Computed values

trigonal CuI (P3m1), 2D sheet, 1 layer by LDA -> mean electron mass 0.32 electron masses
tetragonal MoTaN (P4/nmm) by r²SCAN -> lattice constant a 3.081 Å, lattice constant c 7.829 Å [experimental value: a = 3.081, c = 7.8 Å (Z phase, filled θ-CuTi type)]
monoclinic W₃TaGe₄Si₄ (Cm) by MACE-MPA-0 (machine-learned potential) -> energy of formation -0.17 eV per atom
V (Im-3m), Mo substituting for V, 1 in 32 by SCAN (remark: doubtful: it includes the strain energy of another functional's geometry) -> substitution energy -0.42 eV
Cs4NaLiSb2Cl12 (I4/mmm) by PBE+rVV10L -> mean electron mass 0.23 electron masses
rutile WO2 (P42/mnm), (001) surface, 8.0 Å film by GGA-PBE (remark: doubtful: it includes the strain energy of another functional's geometry) -> surface energy 1.59 J/m²
hexagonal CrMo₃N₄ (P-6m2) by GGA-PBEsol (remark: without LO-TO splitting) -> top optical phonon 635 cm⁻¹
hexagonal MnHfGe(10-10) (P-62m), 17.0 Å film by r²SCAN -> net moment 0.91 μB per atom
rhombohedral NbSiC₂ (R3m), neutral vacancy on the carbon sublattice (VC) (3-fold site), 28-atom cell by GGA-PBE -> density of states within about 0.4 eV of the Fermi level 0.405 states/eV per atom
Al2Cu (P-3m1), Mn substituting for Cu, 1 in 9 by PET-OMat-S (machine-learned potential) -> substitution energy 0.17 eV
hexagonal Mo₃NbS₈ (P-6m2), neutral vacancy on the molybdenum sublattice (VMo) (site 1 of 2), 36-atom cell by GGA-PBE -> density of states within about 0.4 eV of the Fermi level 0.409 states/eV per atom
monoclinic Al₅Ga₃N₈ (Cm), germanium-for-gallium substitution (GeGa) (site 1 of 3), 1 in 6 by PET-MAD-S 1.6 (machine-learned potential) -> substitution energy 0.68 eV